Computed values

[r²SCAN on HSE06 geometries] bixbyite yttrium sesquioxide, V_O-Ca_Y associate, charge 0, spin 1/2, on the Y site with 6 O at a mean 2.28 Å, about C1 symmetry, nucleus: Y with 5 O at 2.17 to 2.31 Å, 3.71 Å from the atom with the most spin (remark: the isotropic part lacks core polarization): ⁸⁹Y isotropic hyperfine coupling constant = -26.6 MHz, ⁸⁹Y uniaxial hyperfine constant (A∥ − a_iso)/2 = -4.69 MHz
[HSE06 hybrid DFT] α-aluminum(III) oxide (space group No. 167), Y_Al-C_O associate, charge +1, spin 1/2, about C1 symmetry, nucleus: Y with 6 O at 2.06 to 3.06 Å and 1 C at 2.49 Å, part of the defect, 2.49 Å from the atom with the most spin (remark: a lower, rearranged state exists; the isotropic part lacks core polarization): ⁸⁹Y isotropic hyperfine coupling constant = -23.0 MHz, ⁸⁹Y uniaxial hyperfine constant (A∥ − a_iso)/2 = -4.64 MHz
[PBEsol on HSE06 geometries] HfO2 (space group Pca21), Y on Hf's site, charge +1, spin 1, about C1 symmetry, nucleus: Y with 7 O at 2.14 to 2.41 Å, part of the defect, 4.63 Å from the atom with the most spin (remark: a lower, rearranged state exists; the defect's images may have set the spin's place; the electron may be partly the host's own; the isotropic part lacks core polarization): ⁸⁹Y isotropic hyperfine coupling constant = -0.40 MHz, ⁸⁹Y uniaxial hyperfine constant (A∥ − a_iso)/2 = -0.65 MHz